compound & space group & system & theory & remark & result \\
\hline
ZrCuSiAs & P4/nmm, no. 129 & crystal structure from r2SCAN & r2SCAN + Boltzmann transport with a constant mean free path & this method missed its lab check; a component's sign depends on the scattering that is assumed; the bands' parts of the mean Hall coefficient nearly cancel, so unequal scattering could change even its sign; so anisotropic that a polycrystal's value can lie far from the mean & ordinary weak-field Hall coefficient at 295 K (negative if electron-like) (field along a) -9.64 ×10⁻¹⁰ m³/C; ordinary weak-field Hall coefficient at 295 K (negative if electron-like) (field along c) -0.929 ×10⁻¹⁰ m³/C; ordinary weak-field Hall coefficient at 295 K (negative if electron-like) (averaged over directions) -6.74 ×10⁻¹⁰ m³/C \\
LiIr & P-6m2, no. 187 & single-crystalline, (11-20) top surface, I ∥ [0001], specularity parameter p = 0 at all surfaces & r2SCAN + a Boltzmann size-effect model & not checked against measurements; its bulk resistivity comes from a calculation that missed its lab check & thin-film resistivity at 295 K (5 nm thick) 3060 μΩ cm; thin-film resistivity at 295 K (10 nm thick) 2120 μΩ cm; thin-film resistivity at 295 K (20 nm thick) 1650 μΩ cm \\
hydrogen-covered silicon (001)-2×1 surface with a single subsurface carbon atom immediately under the reacting site & - & reaction SiCl2(g) + H* → SiHCl2* (insertion in a surface bond) at a surface Si atom, 2.36 nm² supercell & HSE06-D3(BJ)//r2SCAN+rVV10 & not checked against measurements & activation barrier (from the adsorbed state) 0.56 eV; transition-state energy (relative to the separated reactants) -0.31 eV; reverse barrier 1.77 eV; overall barrier (largest rise from any state to a later one) 0.56 eV \\
bare anatase TiO2(101) & - & ordered monolayer of the thiol C11H22S (R-SH → RS* + H*, R = undec-10-enyl, H* on a surface anion), 2.58 molecules per nm², 1 per cell & optB88-vdW on rev-vdW-DF2 geometries & not checked against measurements; protons moved, so the layer isn't quite the equation's product & reaction energy per molecule (from the uncoated surface and the gas, negative if favourable) -2.04 eV \\